Calculated properties

| compound | space group | system | method | strain energy [meV atom⁻¹] | uniaxial stress σ (positive in tension) [GPa] |
|---|---|---|---|---|---|
| Ba2ZrTiO6 | P4/mmm, tetragonal | +3% uniaxial strain parallel to [001] | r²SCAN+rVV10 | 9.900 | 7.401 |